RPBE at r²SCAN's lattice gives the N–C complex (N_i–C_Si) in diamond cubic Si (space group Fd-3m, #227) (charge -1, Cs symmetry, local vibrational mode: the 2nd highest of 5) a harmonic vibrational frequency (64-site supercell, single k-point) of 717 cm^-1.
rev-vdW-DF2 gives the band of the bend of NH bonded to Hf and N (mixed with the Hf-N stretch of NH bonded to Hf and N; the lower in wavenumber of 2 such; one mode per cell) at the reacting site after the step O-HfCl3* + N2H4 → O-HfCl2(NHNH2)* + HCl (earlier: HfCl4 binds at O-H and loses Cl as HCl) on α-cristobalite SiO2(101) with a single-silanol density of 4.9 nm⁻² (1.6 nm² cell) (remark: such values missed their lab check in r2SCAN+rVV10; the product may have lower forms; less sure, as it couples to atoms that were held) a harmonic frequency of 476 cm^-1.